Q: What does HSE06 (relaxed in HSE06) + transition-state theory with r2SCAN prefactors give for interstitial H in loosely packed, low-density amorphous InGaZnO4 (5.24 g/cm³) (structure 1, 168 atoms per cell) (remark: a learned potential made the glass; the activation energy is too high, to judge by measurements)?
A: The activation energy E_a for diffusion of the defect with charge +1 between 100 and 400 °C is 1.21 eV and the log10 of the Arrhenius prefactor of the diffusivity in cm²/s for charge +1 between 100 and 400 °C is -1.3.